We ran rev-vdW-DF2 on HCO on Co/Si-terminated CoSi2(110) (remark: this method missed its lab check) and found that its formation energy w.r.t. CH4(g) + H2O(g) + H2(g) is 1.26 eV. When self-trapped holes (peroxide, charge state +2) in amorphous Ga-Zn-O (Ga:Zn = 2:1) (localized within a few Å of an O site at the valence band maximum, originally coordinated by one Ga (1.82 Å) and two Zn (1.90, 1.93 Å), Fermi level at the CBM, referenced to the defect-free film) is calculated with HISS (remark: a learned potential made the glass; not checked against measurements, and a related check on crystals missed; one site in one model), the charged-state formation energy (q = +2) is 5.98 eV. When O at an interstitial site in amorphous In-Ga-Zn oxide (In:Ga:Zn = 1:2:1 at. ratio) (at a site where it rests at charge 0 as a peroxide ion, with O bonded to Ga at 1.97 Å, Zn at 2.06 Å, and O bonded to In at 2.15 Å, In at 2.16 Å, Fermi level at the conduction band minimum, against ½O2) is calculated with r2SCAN meta-GGA (remark: a learned potential made the glass; not checked against measurements, and a related check on crystals missed; a single hole may be bound too weakly; one site in one model), the charged-state formation energy (q = -1) is 0.42 eV. When CH2NH2 on Hf/N-terminated HfN(100) is calculated with rev-vdW-DF2 (remark: this method missed its lab check; the program warned about an electronic state), the formation energy w.r.t. CH4(g) + NH3(g) + H2(g) is 0.11 eV. We ran rev-vdW-DF2 on CH3C(O)CHC(CH2)O adsorption on Si-terminated MnP-type RhSi(011), axes ordered b < a < c (remark: this method missed its lab check) and found that its formation energy w.r.t. CH4(g) + H2O(g) + H2(g) is 3.72 eV. When CH3CH(CH3)NC(CH3)(O)NCH(CH3)CH3_ads on copper (111) is calculated with optB88-vdW//rev-vdW-DF2 (remark: the same calculation in rev-vdW-DF2 missed its lab check), the formation energy ΔEf with respect to gaseous CH4, NH3, H2O and H2 is 7.73 eV. When N-doped amorphous In-Ga-O (one N_O, In:Ga = 1:2) (O site with bonds to Ga (1.84, 1.88 Å) and In (2.17 Å) before defect formation, εF at the CBM, μ = ½E(N2) and ½E(O2)) is calculated with HSE06 (relaxed in HSE06) (remark: a learned potential made the glass; not checked against measurements, and a related check on crystals missed; one site in one model), the charged-state formation energy (q = 0) is 4.73 eV and the charged-state formation energy (q = -1) is 3.79 eV. We ran rev-vdW-DF2 on cyclo[C(CCH)CCHCHCH] adsorbed on Al/Ni-terminated NiAl(110) (remark: this method missed its lab check) and found that its formation energy relative to CH4(g) and H2(g) is 9.06 eV.